{"compound": "HfNbZn2", "space_group": "P4/mmm", "method": "HSE03", "DOS within ~0.4 eV of E_F [states/eV per atom]": 0.468}
{"compound": "Ag₁₀LaSr", "space_group": "Pmmm", "system": "neutral La self-interstitial (Laᵢ), 24-site supercell", "method": "r2SCAN", "DOS within ~0.4 eV of E_F [states/eV per atom]": 0.536}
{"compound": "MnCo₂CSn", "space_group": "P4/mmm", "system": "Pd atom occupying a Co lattice site (Pd_Co), sublattice concentration 1/12", "method": "HSE06", "remark": "doubtful: the cells may be in different spin or electronic states, so their differences needn't come from the stated change", "DOS within ~0.4 eV of E_F [states/eV per atom]": 0.245, "spin polarisation near the Fermi level [%]": -24.27, "net μ_spin per cell [μB]": 28.98, "largest on-site spin moment [μB]": 2.989}
{"compound": "NiCo₄Nb", "space_group": "F4̄3m", "method": "r2SCAN+rVV10", "DOS within ~0.4 eV of E_F [states/eV per atom]": 1.067, "spin polarisation near the Fermi level [%]": -58.95, "largest on-site spin moment [μB]": 1.756}
{"compound": "ZnTi₈Sb₂", "space_group": "P1̄", "method": "MS-PBEl", "DOS within ~0.4 eV of E_F [states/eV per atom]": 1.076}
{"compound": "ScAl2Si2", "space_group": "P-3m1", "system": "Mn substituting for Sc, 7.14% Mn", "method": "PBEsol", "remark": "doubtful: the k-mesh, or the interpolation on it, may be too coarse", "DOS within ~0.4 eV of E_F [states/eV per atom]": 0.358}
{"compound": "Mo₂V₅Ti", "space_group": "I4/mmm", "method": "HISS", "DOS within ~0.4 eV of E_F [states/eV per atom]": 0.982}
{"compound": "PtSeTe", "space_group": "P3m1", "system": "neutral vacancy on the Se sublattice (V_Se) (site 4 of 4), 36-site supercell", "method": "r2SCAN+SOC", "DOS within ~0.4 eV of E_F [states/eV per atom]": 0.358}
{"compound": "GaZnPdRu", "space_group": "F4̄3m", "system": "neutral Ru-on-Zn antisite (Ru_Zn), 32-site supercell", "method": "r2SCAN+rVV10", "DOS within ~0.4 eV of E_F [states/eV per atom]": 0.452}
{"compound": "TaBa₂O₄", "space_group": "I4/mmm", "method": "r2SCAN", "DOS within ~0.4 eV of E_F [states/eV per atom]": 0.329}
{"compound": "W₂Ti", "space_group": "Fd3̄m", "system": "Zr atom occupying a Ti lattice site (Zr_Ti), sublattice concentration 1/8", "method": "SCAN", "DOS within ~0.4 eV of E_F [states/eV per atom]": 0.512}
{"compound": "Pt8CuAg3", "space_group": "P-4m2", "method": "HSEsol+SOC", "remark": "doubtful", "DOS within ~0.4 eV of E_F [states/eV per atom]": 0.322}